With r2SCAN, we obtain for ZnIrRh14 (Amm2, orthorhombic) a ρλ along the worst axis of 9.68 ×10⁻¹⁶ Ω m².
With r²SCAN+U, we obtain for Ru2NiSrO8 (C2/m, monoclinic) an energy above the hull (EAH) of 102 meV/atom and a density of 4.51 g/cm^3.
With r2SCAN, we obtain for ZnAu4Mg2La (R-3m, rhombohedral) an abs(CQ) for Mg of 5.03 MHz, a Mg NQR frequency ν_NQR (highest line) of 1.51 MHz, an EFG tensor eigenvalue Vzz for Zn of 1.14 ×10²¹ V/m², a zinc electric field gradient (EFG) asymmetry parameter of 0.00, an abs(CQ) for Zn of 3.35 MHz and a Zn NQR frequency ν_NQR (highest line) of 1.00 MHz.
With r2SCAN, we obtain for eitelite Na2MgC2O6 an abs(CQ) for Mg of 0.182 MHz, a Mg NQR frequency ν_NQR (highest line) of 0.055 MHz, an EFG tensor eigenvalue Vzz for C of 3.22 ×10²¹ V/m², a carbon electric field gradient (EFG) asymmetry parameter of 0.00, an EFG tensor eigenvalue Vzz for O of 12.7 ×10²¹ V/m² and an oxygen electric field gradient (EFG) asymmetry parameter of 0.99.
With r2SCAN, we obtain for AlFe5Mn2B2 (P4/mbm, tetragonal) a 3d-projected electron count per Mn site in the occupied bands of 5.5, a barycentre of the filled part of the Mn 3d band referenced to the Fermi energy of -3.11 eV, a 3d-projected electron count per Fe site in the occupied bands of 6.9, a barycentre of the filled part of the Fe 3d band referenced to the Fermi energy of -2.40 eV, a 3p-projected electron count per Al site in the occupied bands of 2.5 and a barycentre of the filled part of the Al 3p band referenced to the Fermi energy of -3.91 eV.
Calculations on Pt3Ca2Ge5 (Ibam, orthorhombic) with r2SCAN yield a L* of 76, an a* value of 2, a b* of 3 and a CIELAB chroma C* of 4.
Calculations on TiPaI6 (P-31m, trigonal) with r²SCAN+U+rVV10 yield a splitting between the top valence band and the next same-spin band of 0.47 eV.
Calculations on GaPdSrBa (R3m, rhombohedral) with r²SCAN+rVV10 yield a mean Bader charge on barium atoms of 0.91 e, a mean Bader charge on strontium atoms of 0.95 e, a mean Bader charge on palladium atoms of -1.28 e and a mean Bader charge on gallium atoms of -0.58 e.